Computed values

1. NpPuS₄U₂ (P1̄): DFT-r2SCAN heat of formation -1.94 eV atom⁻¹
2. La₆Sb₂SnTe₃ (C2/m): r²SCAN+rVV10 heat of formation -1.63 eV atom⁻¹
3. O₈P₂TiY (C2): r²SCAN+U heat of formation -3.10 eV atom⁻¹
4. Cu₄MnS₅ (I4̄): DFT-r2SCAN heat of formation -0.44 eV atom⁻¹
5. Nb₂TaW (Fm3̄m): DFT-r2SCAN heat of formation -0.01 eV atom⁻¹
6. B₂Mg₂Pt₅Zn (P4/mbm): DFT-r2SCAN heat of formation -0.60 eV atom⁻¹
7. Sr2(OH)2ICl (P3m1): DFT-r2SCAN heat of formation -2.18 eV atom⁻¹
8. HfNbTa (I4mm): DFT-r2SCAN heat of formation 0.07 eV atom⁻¹